Simulation summary

When the reaction SiH2Cl2(g) → SiH2Cl* + Cl* (dissociative adsorption) at the two atoms of one dimer (bare Si and bare Si) on Si(001)-(2×1) with H on the surrounding sites and one Ge atom in the nearest non-bonded equivalent top-layer site (A = 2.36 nm² per surface cell) is calculated with transition-state theory on HSE06-D3(BJ)//r2SCAN+rVV10 with a ωB97M-V cluster correction (remark: r2SCAN+rVV10 missed its lab check on barriers), the log10(k/s⁻¹) from the adsorbed state at 800 °C is 11.4 and the log10(k/s⁻¹) from the adsorbed state at 1000 °C is 11.5. We ran transition-state theory on RPBE//r2SCAN+rVV10 on the reaction O-InMe2* + H2O → O-InMe(OH)* + CH4 (co-reactant's ligand exchange; following O-H* + InMe3 → O-InMe2* + CH4; the grafted In is bonded to one O and one OH of the surface) on rutile SnO2(110), hydroxylated with 4.7 terminal OH/nm² and 4.7 bridging OH/nm² (A = 1.29 nm² per surface cell) (remark: r2SCAN+rVV10 missed its lab check on barriers; a lower path may exist; sensitive to the slab's thickness) and found that its log10(k/s⁻¹) from the adsorbed state at 300 °C is 3.6 and its log10(k/s⁻¹) from the adsorbed state at 400 °C is 5.1. When the reaction N-SiH2(NEt2)* + NH3 → N-SiH2(NH2)* + HNEt2 (co-reactant's ligand exchange; following N-H* + SiH2(NEt2)2 → N-SiH2(NEt2)* + HNEt2; the grafted Si is bonded to one NH of the surface) on (0001) surface of β-Si3N4 covered by 6.0 NH2 and 6.0 NH per nm² (A = 1.50 nm² per surface cell) is calculated with transition-state theory on HSE06-D3(BJ)//r2SCAN+rVV10 (remark: r2SCAN+rVV10 missed its lab check on barriers), the log10(k/s⁻¹) from the adsorbed state at 300 °C is 0.1 and the log10(k/s⁻¹) from the adsorbed state at 400 °C is 1.9. We ran transition-state theory on RPBE//r2SCAN+rVV10 on the reaction Cl* + H* → HCl(g) (recombinative desorption; both atoms leave one Ge atom) with both atoms from the first of two neighbouring top atoms that aren't dimerised (GeH-Cl and GeH-H) on otherwise H-saturated Si(001)(2×1) (A = 2.36 nm² per surface cell) (remark: r2SCAN+rVV10 missed its lab check on barriers) and found that its log k (base 10, s⁻¹), 400 °C is 2.3, its log k (base 10, s⁻¹), 600 °C is 4.9, its log k (base 10, s⁻¹), 800 °C is 6.6 and its log k (base 10, s⁻¹), 1000 °C is 7.8. When the reaction O-SiMe3* + NH2 → O-SiMe2(CH2)* + NH3 (hydrogen abstraction by a radical; following O-H* + SiMe3(NMe2) → O-SiMe3* + HNMe2; the grafted Si is bonded to one O of the surface) on alpha-cristobalite SiO2 (101) surface, single silanol coverage 4.9 /nm² (A = 1.63 nm² per surface cell) is calculated with transition-state theory on HSE06-D3(BJ)//r2SCAN+rVV10 (remark: not checked against measurements; depends on whether the radical takes a hydrogen bond), the log10(k/s⁻¹) from the adsorbed state at 300 °C is 8.2 and the log10(k/s⁻¹) from the adsorbed state at 400 °C is 8.9. We ran transition-state theory on ωB97M-V//r2SCAN+rVV10 on the reaction O-H* + O-Zr(NMe2)3* → (O)2Zr(NMe2)2* + HNMe2 (later ligand exchange; following O-H* + Zr(NMe2)4 → O-Zr(NMe2)3* + HNMe2; the grafted Zr is bonded to two O of the surface) on monoclinic ZrO2(-111) ALD starting surface with 4.5 bridging hydroxyls (OH) per nm² (A = 1.33 nm² per surface cell) (remark: r2SCAN+rVV10 missed its lab check on barriers; the products lie above the transition state) and found that its log k (base 10, s⁻¹), 100 °C is -3.9, its log k (base 10, s⁻¹), 200 °C is -0.3, its log k (base 10, s⁻¹), 300 °C is 2.1 and its log k (base 10, s⁻¹), 400 °C is 3.8. When the etch step (*Ge)(*GeH)2GeH + H2O(g) + H2O(g) → (*Ge)(*GeH)2Ge(OH) + H2(g) + H2O(g) (H2O replacing H, with a second H2O as the proton's relay) on slab of Ge(110) whose top-layer atoms are each capped with one H (simulation cell of 1.36 nm²) is calculated with transition-state theory on HSE06-D3(BJ)//r2SCAN+rVV10 with a ωB97M-V cluster correction (remark: r2SCAN+rVV10 missed its lab check on barriers), the log10(k/s⁻¹) for barrier crossing from the adsorbed state at 25 °C is -21.8, the log10(k/s⁻¹) for barrier crossing from the adsorbed state at 250 °C is -8.4 and the log10(k/s⁻¹) for barrier crossing from the adsorbed state at 600 °C is -1.4. We ran transition-state theory on r2SCAN+rVV10 on the etch step *Ga + *OH + HCl(g) → *Ga-Cl + H2O(g) (HCl turning OH into H2O) on GaN(10-10) with coadsorbed OH (one on each surface Ga) and H (one on each surface N) (simulation cell of 0.99 nm²) (remark: not checked against measurements; a higher saddle may lie on the way; the products lie above the transition state; the saddle covers only a later part of the step) and found that its log10 rate constant for passage from the start of the path through the transition state (s⁻¹, T = 25 °C) is 8.2, its log10 rate constant for passage from the start of the path through the transition state (s⁻¹, T = 250 °C) is 10.2 and its log10 rate constant for passage from the start of the path through the transition state (s⁻¹, T = 600 °C) is 11.2.